Calculated properties

Formula & Functional & Lattice constant a [Å] & lab value \\
\hline
B2 IrGa & r²SCAN & 3.026 & a = 3.004 Å (CsCl type) \\